{"formula": "Sn₄GeS₅Se₅", "sg": "No. 8", "case": "free-standing 2D crystal, 1L", "xc": "vdW-DF3-opt1", "remark": "doubtful: it includes the strain energy of another functional's geometry", "formation energy from the elements [eV atom⁻¹]": -0.29}
{"formula": "CaRh₂GaSi (calcium rhodium gallium silicide)", "sg": "No. 129", "xc": "PBEsol", "lowest zone-centre optic mode frequency (negative when imaginary) [cm^-1]": 67.99}
{"formula": "LaPtAs (lanthanum platinum arsenide)", "sg": "No. 109", "case": "(110) face, 8.9-Å-thick slab", "xc": "HSE06", "conduction band minimum below the vacuum level [eV]": 3.53}
{"formula": "intermetallic NiAgZn₄", "case": "(100) surface slab, ~13 Å slab cut parallel to {001} of the tetragonal parent structure, with Cu occupying the outermost Zn sites", "xc": "r2SCAN", "near-Fermi-level density of states (DOS, window half-width ≈ 0.2 eV) [states/eV per atom]": 0.360}